Calculated properties

tetragonal GeHfSe₄ (space group I4₁/a)
functional: DFT (PBEsol)
remark: without LO-TO splitting
highest phonon wavenumber at q = 0 (without LO–TO splitting): 248 cm^-1

orthorhombic AlAs₄In₄P (space group Imm2), at 1.5 GPa
functional: DFT (PBEsol)
lowest optical phonon frequency at Γ (imaginary shown as negative): 42.03 cm^-1

orthorhombic Cd₂Hg₂SeTe₃ (space group Fmm2)
functional: GW (G0W0 from HSE06)
calculated direct gap E_g,dir: 0.637 eV

rhombohedral B₂Na₂O₆Zr (space group R3̄m)
functional: B3PW91
volume per atom: 11.8 Å³ per atom